Computed values

Pd7Ag2, (10-11) slab, about 11 Å thick ({311} on the underlying cubic axes), with Li for the outermost Ag
functional: DFT-PBEsol
calculated band gap: 0.00 eV

BaRh2In (space group R-3m, #166), (10-10) facet, 8.0 Å film
functional: HISS
calculated band gap: 0.00 eV

NbMoS2Se2 (space group C2/m, #12), freestanding sheet, 2 layers
functional: r²SCAN+D3(BJ)
calculated band gap: 0.00 eV

Ni3Si (space group I4/mmm, #139), (100) facet, 7.0 Å film
functional: r²SCAN+rVV10
calculated band gap: 0.00 eV
measured: bulk Ni3Si (Pm-3m): band gap 0 eV (metallic, no gap)

TiRu6Si5 (space group Cmmm, #65), (010) facet, 12.4 Å film
functional: DFT-HSE06
calculated band gap: 0.00 eV

Cr2SbTe6 (space group P-31m), (11-20) surface, 7.0 Å film
functional: DFT-r2SCAN
remark: not the ground state
calculated band gap: 0.00 eV

Pt5Au4 (space group I4/mmm, #139), (110) facet, 12.0 Å film
functional: DFT (LDA)
calculated band gap: 0.00 eV

Cu4Al (space group I4/m, #87)
functional: rev-vdW-DF2
calculated band gap: 0.00 eV

BaMg2Ag2Ga2 (space group R-3m, #166)
functional: BLYP
calculated band gap: 0.00 eV

LuAgSn, (10-10) film, about 8 Å thick, with Li for the outermost Ag
functional: DFT-HSE06
calculated band gap: 0.00 eV

K2SrPbGe2O7 (space group P3, #143)
functional: r²SCAN50
calculated band gap: 7.62 eV

PdPtSi2S6 (space group Cm)
functional: DFT-HSE06
calculated band gap: 2.34 eV

La2Rh3Zn (space group P63/mmc), (10-10) surface, 4.8 Å film
functional: r²SCAN+SOC
calculated band gap: 0.00 eV

Zr2Sn (space group Pnma), (100) surface, 8.9 Å film
functional: DFT-HSE06
calculated band gap: 0.00 eV

ScAgW2O8 (space group I-4m2, #119)
functional: DFT-PBEsol
calculated band gap: 1.38 eV

InGa4NAs4 (space group Cm)
functional: DFT-PBEsol
calculated band gap: 0.00 eV